CrB-type VB by phonons alone in r2SCAN, at 300 K => electron mean free path λ at room temperature (r2SCAN) 14.6 nm
NbOI2 (C2) by r2SCAN, static, by perturbation theory => largest static nonlinear optical coefficient d for parallel polarisations 40.21 pm/V, static Kurtz–Perry effective NLO coefficient dKP 17.40 pm/V
SrZnGaSi5As2 (P-3m1) by r2SCAN meta-GGA => theoretical E_gap 0.63 eV
MgVO₂ (P4/mmm), (111) surface plane by r2SCAN+U (remark: may be polar) => γ_surf 1.46 J m-2
Cu₂HgSiTeS₃ (Cm) by derived from AMSET without the carriers' screening of phonons (r2SCAN's bands fitted to HSE06's, with spin-orbit coupling), and from the phonons' Boltzmann equation (r2SCAN) => peak n-type ZT at room temperature with the calculated lattice thermal conductivity 0.12
MgCr₂O₄ (Fd-3m), double counting: following, kelvin: 600 by r2SCAN+DMFT at 600 K, paramagnetic => largest long-lived local moment along one axis in paramagnetic DMFT 2.90 μ_B, largest DMFT instantaneous local moment m_inst along the spin quantisation axis 3.03 μ_B
Hf₃V₄O₁₆ (P-1), no spin by r2SCAN+U => modulus of elasticity in shear 31.8 GPa, Young's modulus 86.8 GPa
CsRb₂TlRe₄Te₈Se₂ (R3) by r2SCAN+rVV10 => ΔEf -0.48 eV/atom
Ta5Fe6GeSb4 (P1) by r2SCAN+DMFT at 600 K with a fixed double counting, paramagnetic, with an assumed rate for phonons => ρ_DMFT(600 K) 2822 μΩ·cm
SiO(SO₃) (I-4) by r2SCAN+rVV10 => volume per atom 14.3 A^3/atom
MgZnAsI (R-3m), temperature: 300 by r2SCAN+rVV10 => c-axis κ_lat at room temperature from first-principles Boltzmann transport (r²SCAN) 0.68 W/m-K
CaAl₂Si₂As₂ (R-3m) by r2SCAN meta-GGA => modulus of elasticity in shear 51 GPa, Young's modulus 124 GPa
Sc₂Pt₆Zn₁₁ (R-3m) by r2SCAN meta-GGA => ΔEf -0.54 eV/atom
TaVIr₆ (Fm-3m), spin-orbit: if heavy by Eliashberg theory (on r2SCAN's linear response, with PBEsol's spin-orbit correction) => isotropic Eliashberg Tc (r2SCAN, SOC-corrected where applicable) 0.0 K, anisotropic Eliashberg Tc with the r2SCAN functional (incl. SOC correction, if any) 0.0 K, λep (r2SCAN, with any SOC correction) 0.28, logarithmic moment ω_log of the Eliashberg spectral function at the r2SCAN level, after any spin-orbit correction 17.9 meV, Sommerfeld coefficient γ (r2SCAN, SOC-corrected where applicable) 9.54 mJ/(mol K²), λ⟨ω²⟩ 104 meV²
BiInO₃ (R3c) by r2SCAN meta-GGA => hydrostatic piezoelectric coefficient dh 28.0 pC/N, minimum principal converse piezoelectric coefficient d with the field along the polar axis 8.1 pC/N, largest shear component of the piezoelectric tensor dij 194.8 pC/N, maximum thickness-shear mode (TSM) coupling k² 58.1 %
Hf2CdC (P63/mmc), spin-orbit: if heavy by the Boltzmann equation for a metal (r2SCAN, scaled by Ziman's formula, with PBEsol's spin-orbit correction) => phonon-limited resistivity at 77 K from the Ziman formula (r2SCAN, including any spin-orbit correction) 3.20 μΩ·cm
VW₂Si₆ (I4/mmm), (107) surface plane by r2SCAN meta-GGA => E_vac − EF 4.62 eV
NaRhGeO₄ (Pmmn) by HSE06 hybrid DFT => theoretical direct gap Eg^dir 3.60 eV
GaAl3O6 (R3) by HSE06 hybrid DFT => ΔEf -2.84 eV/atom
Nb₃W (Cmme) by r2SCAN meta-GGA => magnetic moment per atom 0.00 μB per atom
ZrW₂N₄ (Cc) by r2SCAN meta-GGA => volume per atom 11.5 A^3/atom
SmCuO₃ (Pnma) by r2SCAN+U (remark: 4f moments left out) => magnetic moment per atom 0.00 μB per atom
Ti₆PbTe (Pm-3), (110) surface plane by r2SCAN+rVV10 => γ_surf 1.70 J m-2
Cu(CO)(BF₄) (R3m), (11-20) surface plane by r2SCAN meta-GGA => γ_surf 0.13 J m-2
ZnSb₂ (Pna2₁), temperature: 600, bands: hse06, carriers: electrons, doping: 19 by AMSET without the carriers' screening of phonons (r2SCAN's bands fitted to HSE06's, with spin-orbit coupling) => polar optical phonon scattering rate of electrons in the pure crystal at 600 K 13.5 per ps, Seebeck coefficient calculated with AMSET at 600 K and an electron concentration of 10¹⁹ cm⁻³ -382 μV K⁻¹
HfAs (R3m) by r2SCAN+rVV10 => volume per atom 19.6 A^3/atom
K₂RuSnH₆ (Fm-3m) by r2SCAN meta-GGA => volume per atom 12.6 A^3/atom
Th₃PoO₈ (R-3m), (10-14) surface plane by r2SCAN meta-GGA => γ_surf 0.89 J m-2
Cs2SnGe (I-4c2), temperature: 300 by Boltzmann equation in r2SCAN => lattice thermal conductivity (κxx + κyy + κzz)/3 at room temperature in r2SCAN 0.20 W/m-K, lowest directional κL at room temperature (r2SCAN, phonon BTE) 0.18 W/m-K, anisotropy factor κ_lat(max)/κ_lat(min) at room temperature from the BTE with the r2SCAN meta-GGA 1.17, mean ratio of phonon line width to phonon frequency at room temperature (DFT-BTE, r2SCAN) 6.67 %, off-diagonal share of the lattice thermal conductivity at room temperature from r2SCAN Boltzmann transport 58.57 %
sulvanite Cu3NbTe4 (P-43m), (311) surface by r2SCAN meta-GGA (remark: may be polar) => γ_surf 0.54 J m-2
stumpflite (PtSb) by r2SCAN meta-GGA => incompressibility 137 GPa
Sn₃S₄ (Pm-3m) by r2SCAN+rVV10 => calculated density 4.91 g/cm3, energy relative to competing phases 222 meV per atom, crystal binding energy relative to isolated atoms 3.54 eV/atom, N(EF) 0.46 per eV per atom